Computed values

Formula; Space group; Method; Result
LiVTe2; C2/m; r²SCAN; "plasma frequency 1.76 eV; root-mean-square Fermi velocity 2.98 ×10⁵ m/s; electrical resistivity times electron MFP 52.3 ×10⁻¹⁶ Ω m²; plasma frequency along the direction where it is lowest 1.01 eV; largest principal value of ωp 2.09 eV; ρλ along the most favorable axis 37.1 ×10⁻¹⁶ Ω m²"
B2 WMo; -; r²SCAN; "plasma frequency 7.28 eV; root-mean-square Fermi velocity 7.96 ×10⁵ m/s; electrical resistivity times electron MFP 7.69 ×10⁻¹⁶ Ω m²"
Sc2Pd2Ag; P4/mbm; r²SCAN; "plasma frequency 4.15 eV; root-mean-square Fermi velocity 4.08 ×10⁵ m/s; electrical resistivity times electron MFP 13.5 ×10⁻¹⁶ Ω m²; plasma frequency along the direction where it is lowest 4.05 eV; largest principal value of ωp 4.35 eV; ρλ along the most favorable axis 12.6 ×10⁻¹⁶ Ω m²"
YNiAl; Pbcm; r²SCAN; "plasma frequency 3.15 eV; root-mean-square Fermi velocity 3.20 ×10⁵ m/s; electrical resistivity times electron MFP 17.4 ×10⁻¹⁶ Ω m²; plasma frequency along the direction where it is lowest 2.86 eV; largest principal value of ωp 3.28 eV; ρλ along the most favorable axis 15.8 ×10⁻¹⁶ Ω m²"